Calculated properties

r2SCAN meta-GGA predicts that Cu2S5Sc2 (P4_2/m, #84) has a density of electronic states g(E) within roughly 0.4 eV on either side of the Fermi level of 0.295 states/eV per atom. r2SCAN meta-GGA predicts that Bi2GaMgMn4Pd8 (C2/m, #12) has an atomic volume of 16.5 Å³/atom. SOGGA11 gives C6H2Br2N2O (P2_12_12_1, #19) (external pressure of 4 GPa) a hole effective mass m_h* harmonically averaged over directions of 4.706 mₑ. PET-OMAD-S (machine-learned potential) gives ordered Sn2.5Ge1.5C (R3m, #160) (remark: without LO-TO splitting) a maximum zone-center phonon frequency (no LO-TO splitting) of 531 cm⁻¹. PBEsol+DMFT gives CoFe3MnPd (P3m1, #156) a calculated E_gap of 0.00 eV. GGA-PBEsol gives CdMg2O7Zn4 (R3m, #160) a calculated E_g^dir of 0.490 eV. rVV10 gives Cu6NbTi2 (P6/mmm, #191) (external pressure of 4.5 GPa) a density of electronic states g(E) within roughly 0.2 eV on either side of the Fermi level of 0.544 states/eV per atom. GGA-PBEsol gives Ge7La4Ni6Rh2Si (I-42m, #121) a c33 of 185.1 GPa, a c44 of 77.73 GPa, a Poisson's ratio (Voigt–Reuss–Hill average) of 0.324, a v_L (polycrystal) of 4.971 km s⁻¹, a shear sound speed (polycrystalline) of 2.538 km s⁻¹ and an elastic-constant Debye temperature T_D of 330.3 K. GGA-PBEsol predicts that Mn2Sc (Fd-3m, #227) has a crystallographic density D_x of 6.405 g/cm3, a mean nearest-neighbour (NN) spacing of 2.560 angstrom, a lattice constant a of 6.848 angstrom and an average distance from the Mn site to its 6 nearest neighbors of 2.421 angstrom. GGA-PBEsol predicts that δ-NTa (external pressure of 2.5 GPa) has a density of electronic states g(E) within roughly 0.2 eV on either side of the Fermi level of 0.404 states/eV per atom and a mean magnitude of the group velocity on the Fermi surface of 10.02 10⁵ m/s. SCAN gives Y2Co3RuGe4 (P-4m2) (remark: doubtful: it includes the strain energy of another functional's geometry) a formation energy of -0.69 eV atom⁻¹. GGA-PBEsol predicts that Cd2ScPd3 (P4/mmm) (on the lattice of Mg2ScPd3) has a density of electronic states g(E) within roughly 0.2 eV on either side of the Fermi level of 0.410 states/eV per atom, a c11 of 170.4 GPa, a c12 of 148.4 GPa, a c13 of 157.1 GPa, a c33 of 146.5 GPa and a c44 of 72.63 GPa.